First-principles data

LDA predicts that the (10-10) face of SrAl (space group P63/mmc, No. 194) (11.6 Å film) has an electron work function of 3.0 eV.
r²SCAN predicts that the (100) face of Zr4N3 (space group I4/mmm, No. 139) (9.1 Å film) has an electron work function of 2.7 eV.
r²SCAN+SOC gives the (100) face of LaPt2Ge (space group Pnma, No. 62) (7.6 Å film) an electron work function of 4.6 eV.
HSE06 gives the (100) face of Ti3Ru4Al (space group I4/mmm, No. 139) (4.3 Å film) an electron work function of 4.5 eV.
HSE06 gives the (11-20) face of Ti2PBi (space group P63/mmc, No. 194) (3.6 Å film) an electron work function of 4.6 eV.
r²SCAN gives the (110) face of Ta4W3Mo4 (space group C2/m, No. 12) (8.9 Å film) an electron work function of 4.5 eV.
vdW-DF3-opt2 gives the (101) surface of LaSc5Zn4 (space group P4/mmm) (13.1 Å film) an electron work function of 3.7 eV.
HSE06 predicts that the (110) face of TiTa2Ru4Al (space group P4/mmm, No. 123) (6.6 Å film) has an electron work function of 4.8 eV.